DFT results

r2SCAN with HSE06 band edges gives interstitial Al in Al2Mo3O12 in Pbcn (remark: further charges may be stable) a ZPL (e⁻ capture at q = +3) of 3.35 eV, a structural relaxation energy after a defect of charge +3 captures an electron of 1.66 eV, a mean energy of the phonons coupled to electron capture by a center of charge +3 of 36 meV, a Huang–Rhys factor S (lower bound, electron capture, q = +3) of 45.6, a classical activation energy for non-radiative electron capture by a centre of charge +3 of 0.43 eV and an emission peak energy for radiative electron capture in charge state +3 of 1.69 eV.